Calculated properties

crystal & symmetry & case & theory & remark & result \\
\hline
orthorhombic IrPtGe2 & Pmn21 & +1.6% biaxial strain in the (001) plane, other dimensions held & GGA-PBEsol & - & calculated band gap Eg 0.00 eV \\
trigonal ZrHf2C2Si & P3m1 & -2.4% biaxial strain in the (0001) plane & GGA-PBEsol & - & a 3.204 angstrom; unit-cell parameter c 9.443 angstrom; theoretical density 9.894 g/cm3; average nearest-neighbor distance 2.332 angstrom; shortest Hf–neighbor distance in the first coordination shell 2.209 angstrom; maximum distance from Hf to its first-shell neighbors 2.311 angstrom \\
trigonal In2GaN3 & P3m1 & - & DFT-LDA & doubtful: it includes the strain energy of another functional's geometry & ΔEf -0.29 eV per atom \\
GaAl2P3 & Cc & +2.4% biaxial strain in the (010) plane & GGA-PBE & - & maximum distance from Ga to its first-shell neighbors 2.434 angstrom; out-of-plane strain normal to (010) -1.230 % \\
rhombohedral Ni3In2PBr & R3m & - & GGA-PBEsol & - & ΔEf -0.28 eV per atom \\
CaTaO3 & I4/mcm & - & SevenNet-l3i5 (machine-learned potential) & - & lowest q = 0 optical phonon frequency ν_opt (minus sign if imaginary) -128.2 cm⁻¹ \\
FeSi-type PtAl & - & - & GGA-PBE & - & volume per atom 14.9 Å^3/atom \\
MgZnO2 & P3m1 & at 8 GPa & GGA-PBEsol & without LO-TO splitting & highest-frequency Γ mode without LO–TO splitting 591 cm⁻¹ \\